rev-vdW-DF2 run on Mo in place of one Rh atom 2.3 Å below the Al/Rh-terminated RhAl(110) surface (remark: this method missed its lab check on pure metals) finished: E_sub (Mo replacing Rh, solid Mo and Rh as references) = 2.93 eV, energy of segregation from the corresponding site 4.3 Å deep to this site (negative if favorable) = 0.25 eV
HSE06 (relaxed in HSE06) run on interstitial H in a non-crystalline In-Ga-Zn mixed oxide (In:Ga:Zn = 3:1:2 by moles of metal), independent structural model 4 with 168 atoms (remark: a learned potential made the glass; not checked against measurements; the RPA puts such levels lower in energy) finished: (+1/-1) transition level below the conduction band minimum (most stable site for each charge state, hydride only for charge -1) = -1.10 eV, energy separation EC − ET for the +1/-1 transition between the lowest-energy sites of the two charge states = -0.70 eV
GGA-PBEsol run on zincite (ZnO), vacancy-Ti pair (v_{Zn}–Ti_{Zn}), ground-state configuration along the migration path (remark: a rival form or path lies close; not checked against measurements) finished: lowest eigenvalue of the elastic dipole tensor in charge state 0 (positive for lattice expansion) = 0.8 eV, intermediate principal elastic dipole component, charge 0 (sign convention: positive = expansive) = 2.5 eV, elastic dipole tensor, max. principal value (q = 0, > 0 for expansion) = 3.3 eV
r²SCAN run on amorphous InGaZnO_x (In/Ga/Zn molar ratio 2/1/1), In atom (with a share of the trapped electrons; neighbours O at 2.12, 2.20, 2.27, 2.31 and 2.48 Å; nearest metal In at 2.91 Å; 4.33 Å from the defect) at interstitial H (charge -1; as a hydroxyl; nearest metals Zn at 2.1 Å, Zn at 2.3 Å, Ga at 2.3 Å, In at 2.7 Å and In at 3.0 Å) (remark: not checked against measurements; a learned potential made the glass; it may ionize in a larger cell; metals trap two of the electrons, and in HSE06 such forms are almost never as stable as charge +1; without the cell's charged background, about 0.2 eV higher per unit of positive charge; with the core hole its sign may differ) finished: In 1s BE shift (initial state only) vs. mean In BE of the defect-free film = -0.08 eV, In 1s binding energy shift in the initial-state approximation, relative to the same atom without the defect = -0.18 eV
r²SCAN+rVV10 run on free-standing (111) slab of monoclinic (P21/c) ZrO2 with 5 cation layers, H2O adsorbed on both faces, 6 per 49 Å² on each (remark: not checked against measurements; some molecules are loosely bound and turn easily; sensitive to the arrangement of H; the k-mesh can miss a band edge) finished: EA (bulk band edge, mean of both faces) = 2.04 eV
ωB97M-V//ωB97X-D3(BJ) run on gas-phase fragmentation of the rearranged SOI2⁺ cation to O⁺ and neutral SI2 (remark: not checked against measurements) finished: energy change on dissociation at 0 K = 8.22 eV
r²SCAN-D4//ωB97X-D3(BJ) run on the gas-phase dissociation PH(CF3) → PH + CF3 (remark: not checked against measurements) finished: bond dissociation energy D_0 = 2.70 eV
harmonic transition-state theory on RPBE//rev-vdW-DF2 run on reaction CN* → C* + N* on Si-terminated TiSi(210) (axes b < c < a) finished: log10 of the forward rate constant in s⁻¹ at 200 °C = -3.3, log10 of the forward rate constant in s⁻¹ at 300 °C = -0.4, log10 of the forward rate constant in s⁻¹ at 400 °C = 1.6
rev-vdW-DF2 run on the reaction CH3NH2* → CH3* + NH2* on Co/Si-terminated CoSi(100) (remark: this method missed its lab check; only an estimate, as no saddle converged) finished: reaction barrier measured from the adsorbed reactant = 1.80 eV, saddle-point energy with respect to the gaseous reactant = 0.36 eV
r²SCAN run on alpha-Al2O3 in R-3c, As-for-Al substitution (As_{Al}), charge state -2, As relaxed off-center finished: on-site force constant of As along the softest direction = 15.9 eV/Å², As self-force constant in the principal direction of intermediate stiffness = 21.0 eV/Å², maximum principal value of the onsite force-constant tensor Φii of the arsenic atom = 21.0 eV/Å²
LAK + Boltzmann transport with a constant relaxation time run on palladium cadmium selenide (Pd5CdSe) in P4/mmm, r2SCAN-relaxed structure (remark: the same calculation in r2SCAN missed its lab check on Hall coefficients for a constant mean free path; a component's sign depends on the scattering that is assumed) finished: 295 K ordinary Hall coeff. (low field, B along a, − for electrons, + for holes) = 4.23 ×10⁻¹⁰ m³/C, low-field ordinary RH (295 K, H ∥ c) = 1.47 ×10⁻¹⁰ m³/C, low-field ordinary Hall constant at 295 K, averaged over field directions (positive if hole-like) = 3.31 ×10⁻¹⁰ m³/C
r²SCAN ΔSCF on r²SCAN+rVV10 geometries run on uncovered (111) face of rhodium, C atom (in CH3; bonded to 3 H, and to 2 Rh of the surface; one of 2 alike) of reacted SiMe3(NHSiMe3) (split into C4H13NSi2 (on Rh) and 2 × CH3 (on Rh)), adsorbate coverage of 1.01 per nm² (remark: its lab check passed, but had no case like this; other products may be lower) finished: C 1s BE (vs. EF, one-point calibration to experiment) = 283.98 eV
PBEsol ΔSCF on r²SCAN+rVV10 geometries run on bare W(110), F atom (bonded to 2 W of the surface; one of 2 alike) of reacted F2 (split into 2 × F (on W)), coverage 0.88 per nm² (remark: its lab check passed, but had no case like this; other products may be lower) finished: F 1s BE (vs. EF, one-point calibration to experiment) = 684.49 eV
r²SCAN run on antipolar Hf0.5Zr0.5O2 (orthorhombic, Pbca, No. 61) with site occupancies of 6.25% La (cation) and 3.12% F (anion), 0 GPa, Hf15Zr15La2O62F2 quasirandom supercell, single configuration (remark: not checked against measurements) finished: computed electronic band gap (counting any defect levels) = 4.4 eV
r²SCAN + one-dimensional multiphonon theory with HSE06 coupling run on wurtzite AlN in P63mc, interstitial H, net spin 0 μB at charge +1 and 1 μB at charge 0, in a metastable form at charge +1 (remark: one charge is never the lowest (negative U); the carrier changes its orbital on the way; one vibration describes it poorly; from an extrapolated curve; other routes probably dominate; such values missed their lab check badly, and real capture can be far faster) finished: direct MPE electron capture cross section at 300 K (initial charge +1) = 5.3e-15 cm²
r²SCAN+rVV10 run on bare Ru(0001), isopropoxodimethylaluminium adsorbed, 1.01 nm² cell finished: shortest Al–Ru distance between the molecule and the surface (Al in the molecule, Ru in the surface) = 2.53 Å, shortest O–Ru distance between the molecule and the surface (O in the molecule, Ru in the surface) = 2.18 Å, shortest C–Ru distance between the molecule and the surface (C in the molecule, Ru in the surface) = 2.53 Å, maximum Al-O bond elongation upon adsorption = 4 %, net charge of the adsorbed molecule by Bader charge analysis = 0.25 e
r²SCAN run on amorphous InGaZnO4 generated with a cooling rate of 3 K/ps, O atom (bonded to 2 In, 1 Ga and 1 Zn at 1.84 to 2.34 Å), melt-quench model no. 4, without defects (remark: such values missed their lab check; a learned potential made the glass; the sign means little, as η is near 1) finished: oxygen-17 quadrupolar coupling C_Q = -2.27 MHz, quadrupolar asymmetry = 0.93
r²SCAN run on 4H-SiC, Fe at an interstitial site (Fe_{i}), 4H phase, charge q = 0, 2 unpaired spins finished: nearest-neighbor Fe–C distance = 1.90 Å, Fe–C distance to the 2nd nearest C atom = 2.02 Å, interatomic distance r(Fe–C) to the 3rd through 4th closest C atoms = 2.03 Å, iron–silicon distance for the 2 closest silicon neighbors = 2.24 Å, distance between Fe and its 3rd closest Si neighbor = 2.26 Å, interatomic distance r(Fe–Si) to the 4th closest Si atom = 2.28 Å
transition-state theory on RPBE//r²SCAN+rVV10 run on amorphous SiO2 with a surface Si-CH3 density of 4.1 nm⁻², etch step (*O)3Si(CH3) + HF(g) + HF(g) → (*O)3SiF + CH4(g) + HF(g) (HF replacing CH3, with a second HF as the proton's relay), initial d(Si-O) = 1.61, 1.64, 1.66 Å and d(Si-C) = 1.84 Å at the reacting Si, 1.84 Å bond broken, cell area 1.45 nm² (remark: r2SCAN+rVV10 missed its lab check on barriers; a higher saddle may lie on the way; may include the release of crowding strain; one patch of a glass that a learned potential made; one site of one small amorphous model) finished: common logarithm of the rate coefficient in s⁻¹ for crossing the barrier from the adsorbed state at 25 °C = -30.4, common logarithm of the rate coefficient in s⁻¹ for crossing the barrier from the adsorbed state at 250 °C = -12.6, common logarithm of the rate coefficient in s⁻¹ for crossing the barrier from the adsorbed state at 600 °C = -3.2
RPBE//rev-vdW-DF2 run on CH3 adsorbed on Al-terminated θ-CuAl2(001) precovered with 2.2 acac per nm², 1.83 nm² cell, acac: acetylacetonate (remark: the same calculation in rev-vdW-DF2 missed its lab check on clean surfaces; the surface itself rearranges; the layer rearranges into a higher form than its reference, and a lower one may exist; the layer has a lower arrangement that the search missed; the clean surface's cell may differ in width) finished: E_ads − E_ads(clean surface), positive if weaker = 0.66 eV
ωB97M-V/SMD//B3LYP-D4 run on intermediate in the aqueous cleavage of the Si-N bond of Si(OH)3-NH2 (a cluster model of silicon nitride) by water (helped by H2PO4⁻), 3 further explicit waters, etchant at 1 mol/L, associative path; at this point: adduct finished: Si-N Wiberg bond order (bond to the leaving group) = 0.41, charge of the central Si in Knizia's intrinsic atomic orbital scheme = 1.85 e, IAO charge on the leaving N = -0.76 e
ωB97M-V//ωB97X-D3(BJ) run on GaI2 → GaI + I (gas phase) (remark: not checked against measurements) finished: bond dissociation energy D_0 = 0.93 eV
r²SCAN+rVV10//rev-vdW-DF2 run on AlH3(N(CH3)3) adsorbed on Al-terminated RuAl(100) precovered with 16.7 O per nm², lateral cell area: 1.07 nm² (remark: the same calculation in rev-vdW-DF2 missed its lab check on clean surfaces; the surface itself rearranges; the layer rearranges into a lower form than its reference; an adsorbed state may be short-lived; it may split as it lands; the layer has a lower arrangement that the search missed) finished: chemisorption or physisorption energy (negative if bound) = -0.39 eV
CCSD(T)//ωB97X-D3(BJ) run on gaseous nPrCOOH, name: butyric acid (remark: not checked against measurements) finished: adiabatic ionization energy (AIE) including structural rearrangement of the cation = 9.45 eV